First-principles data

PBEsol gives trigonal PtNiSr₂O₆ (P3̄m1, #164) (using the Ba₂NiPtO₆ cell parameters) a calculated lowest direct band-gap energy E_dir of 1.103 eV. rev-vdW-DF2 gives Cd2FeO3Cl (P4/nmm) an average volume per atom of 14.0 Å^3/atom. r2SCAN-L gives orthorhombic Pd₂Ir₅W (Fmmm, #69) a calculated band gap of 0.00 eV. r2SCAN+rVV10 predicts that monoclinic WZr₂Te₆ (C2/m, #12) (remark: doubtful: it includes the strain energy of another functional's geometry) has a formation energy per atom of -0.60 eV per atom. HLE17 gives cubic Sn₂Ir (Fm3̄m, #225) ((001) in-plane biaxial strain of +1.6%, no out-of-plane cell relaxation) a calculated band gap of 0.00 eV. In experiments on unstrained Sn2Ir (Fm-3m), the band gap is 0 eV (a metal, no gap). HSE12 predicts that tetragonal Al₅Pt₂Ti (I4/mmm, #139) has a lowest q = 0 optical phonon frequency ν_opt (minus sign if imaginary) of 85.21 1/cm. PBEsol predicts that orthorhombic PdCoFe₂ (Cmmm, #65) (+1% biaxial strain parallel to (001)) has a magnetic moment of 1.87 μB per atom. r2SCAN predicts that Cd5S3Se2 (Immm) (+2.25% shear strain between [001] and [100]) has an energy relative to the unstrained structure of 1.354 meV/atom and a shear stress of 0.898 GPa. HSE06@PBE gives orthorhombic BAlN₂ (Pca2₁, #29) (-3% biaxial strain parallel to (001)) a calculated band gap of 6.00 eV. PBEsol predicts that rhombohedral Nb₆C₃N (R3, #146) has a formation energy per atom of -0.77 eV per atom. LDA gives KCdCO3H (P-6m2) (remark: doubtful) a reciprocal of the direction-averaged inverse hole effective mass of 1.339 m_e. MACE-MPA-0 (machine-learned potential) gives PbSi4C (P3m1) (remark: doubtful: it includes the strain energy of another functional's geometry) a formation energy per atom of 0.28 eV per atom. TASK predicts that trigonal Zn₃Pb₃S₂Se₄ (P3m1, #156) (remark: doubtful) has a reciprocal of the direction-averaged inverse hole effective mass of 1.540 m_e. HSE06 predicts that cubic SnPb₆O₈ (Fm3̄m, #225) has a formation energy per atom of -1.01 eV per atom. PET-MAD-S 1.6+D3(BJ) (machine-learned potential) gives monoclinic AlSiGe₂C₃N (Pm, #6) an average volume per atom of 11.1 Å^3/atom. PBEsol predicts that monoclinic SnCdAg₂TeS₂Se (Cm, #8) (+1.2% axial strain in the [010] direction) has an energy relative to the unstrained structure of 0.442 meV/atom and a uniaxial stress (+ tensile, − compressive) of 0.475 GPa. TASK gives hexagonal IrHfSi (P6̄2m, #189) (using the TiIrSi cell parameters) a density of states within about 0.2 eV of the Fermi energy of 0.353 states/eV per atom. HSE06+D3 gives rhombohedral CAl₄Cl₆O (R3m, #160) a density of 1.762 g/cm3, an average nearest-neighbour interatomic distance of 1.945 Å, a unit-cell edge length a of 12.61 Å, a c lattice constant of 7.158 Å and an average distance from the Al site to its first coordination shell of 2.240 Å. LDA predicts that wurtzite aluminum phosphide (remark: without LO-TO splitting) has a highest Γ-point phonon frequency of 438 1/cm. HSE06 predicts that tetragonal Cu₂GeP₂ (I4̄2d, #122) (remark: doubtful: it includes the strain energy of another functional's geometry) has a formation energy per atom of -0.07 eV per atom. r2SCAN predicts that monoclinic Cu₂SrF₆ (C2/m, #12) has an average volume per atom of 14.5 Å^3/atom. HSE06+D3 predicts that monoclinic GaInCl₆ (C2, #5) has an E_onset (α = 10 μm⁻¹) of 5.640 eV, a reflectivity at 589 nm of 8.441 %, a refractive index at 589 nm of 1.819, a 589 nm extinction coefficient of 0.000, a refractive index at 193 nm of 2.091 and a 193 nm extinction coefficient of 0.516. HSEsol predicts that cubic VKBr₆ (F4̄3m, #216) has an E_onset (α = 10 μm⁻¹) of 1.683 eV, a reflectivity at 589 nm of 48.83 %, a refractive index at 589 nm of 2.035, a 589 nm extinction coefficient of 2.587, a refractive index at 193 nm of 1.008 and a 193 nm extinction coefficient of 0.797. GAM gives hexagonal vanadium digermanide (P6₂22, #180) (+1.2% biaxial strain parallel to (112̄0)) an average volume per atom of 14.3 Å^3/atom.